Computed values

According to DFT (r2SCAN), CaAuZn5 (Pnma) has a quadrupole coupling size (Au) of 136 MHz and a highest NQR line (Au) of 68.8 MHz.
At the DFT (r2SCAN) level, SrIr (P6_3/mmc) shows a quadrupole coupling size (Ir) of 426 MHz and a highest NQR line (Ir) of 213 MHz.
At the DFT (r2SCAN) level, CaAuInGa (Cmc2_1) shows a quadrupole coupling size (Au) of 110 MHz and a highest NQR line (Au) of 56.0 MHz.
According to DFT (r2SCAN), Mg2IrPt (P4/mmm) has a quadrupole coupling size (Ir) of 98.5 MHz, a highest NQR line (Ir) of 49.3 MHz, a field gradient Vzz (Pt) of -9.82 ×10²¹ V/m² and a field gradient's asymmetry (Pt) of 0.00.
According to r²SCAN+rVV10, KHgInCl6 (P-31c) has a quadrupole coupling size (Hg) of 25.2 MHz and a highest NQR line (Hg) of 12.6 MHz.
According to r²SCAN+U, NaHgNpBr6 (P312) has a quadrupole coupling size (Hg) of 9.54 MHz and a highest NQR line (Hg) of 5.11 MHz.
At the DFT (r2SCAN) level, LuOs2Al10 (Cmcm) shows a quadrupole coupling size (Os) of 103 MHz and a highest NQR line (Os) of 55.7 MHz.
According to DFT (r2SCAN), Zr2RuPt5 (Pbam) has a quadrupole coupling size (Ru) of 38.3 MHz and a highest NQR line (Ru) of 11.5 MHz.